DFT results

At the r2SCAN level, interstitial hydrogen near the SiO₂/Si(110) heterointerface (5.2 Å from interface 2 in a-SiO₂, bonded to 1 O for q = +1 and to 1 Si for q = -1) (remark: one site in one model; a metastable level in HSE06; a lower state of another sort isn't counted; its depth differs with its charge; the same calculation in HSE06 missed its lab check) shows an Et − Ev (0/-1), Si of 0.34 eV.
According to HSE06, an O vacancy near the interface of HfO2/SiO2 on Si(001) (3.5 Å into the amorphous HfO2 from interface 2, the first interface of SiO2 with HfO2, at a site bonded to 3 Hf) (remark: one site in one model; one charge is only metastable; the glass itself may hold the carrier; the defect moves or rebonds away from this site; a lower structure may be missing; this method missed its lab check) has an Et − Ev (+2/0), Si of 1.69 eV, a thermodynamic transition level (+2/0), energy below the conduction band minimum of Si of -0.56 eV, an E(+2/0) − EV, with EV of amorphous SiO₂ of 5.19 eV, an Ec − E(+2/0), amorphous SiO₂ of 2.28 eV, an E(+2/0) − EV, with EV of amorphous HfO₂ of 4.88 eV and an Ec − E(+2/0), amorphous HfO₂ of 0.67 eV.
According to HISS, interstitial H near the interface of Hf0.5Zr0.5O2/SiO2 on Si(001) (0.3 Å into the amorphous SiO2 from interface 4, the lower (001) face of Si against SiO2, bonded to 1 O at charge +1, bonded to 1 Si at charge -1) (remark: one site in one model; one charge is only metastable; the same calculation in HSE06 missed its lab check) has an Et − Ev (+1/0), Si of 1.60 eV.
According to HSE06, near-interfacial nitrogen vacancy in the Si₄O₅N₂/Si(001) system (at a depth of 1.9 Å in amorphous Si₄O₅N₂ from interface 2, 3-fold coordinated by Si) (remark: one site in one model; one charge is only metastable; a lower state of another sort isn't counted; this method missed its lab check) has an Et − Ev (0/-1), Si of 1.44 eV, a thermodynamic transition level (0/-1), energy below the conduction band minimum of Si of -0.31 eV, an E(0/-1) − EV, with EV of amorphous Si₄O₅N₂ of 3.71 eV and an Ec − E(0/-1), amorphous Si₄O₅N₂ of 2.29 eV.
At the TASK level, three-coordinate B bonded to three Si atoms in place of a dangling-bond Si near the HfO₂/Si(001) boundary (0.6 Å beneath the top (001) surface of Si in contact with HfO₂, interface 1) (remark: one site in one model; the same calculation in HSE06 missed its lab check) shows an Et − Ev (0/-1), Si of 0.73 eV.
At the HSE06 level, an Si2N• center near the Si₃N₄/Si(001) interface (4.1 Å deep in a-Si₃N₄, measured from interface 2) (remark: one site in one model; one charge is only metastable; the glass itself may hold the carrier; this method missed its lab check) shows an Et − Ev (+1/0), Si of -0.65 eV and an Et − Ev (0/-1), Si of -0.28 eV.